First-principles data

| compound | space group | system | method | result |
|---|---|---|---|---|
| Mg3BeS4 | I-42m, tetragonal | - | HSE06 | volume 20.4 Å³/atom |
| La6Sn6V5S22 | P-1, triclinic | - | r2SCAN+rVV10 | bulk modulus 59 GPa |
| Ca3Hf7C5O3N2 | P4/mmm | (001) surface | r²SCAN | surface energy 0.60 J/m2 |
| Li4CaW3O12 | P2/c | - | r²SCAN | mean surface energy of the equilibrium shape 0.47 J/m²; share of the equilibrium shape on its main form of face 58 %; flatness of the equilibrium shape 1.83; elongation of the equilibrium shape 1.06; sphericity of the equilibrium shape 0.83; formation energy of a 5 nm particle -2.484 eV per atom |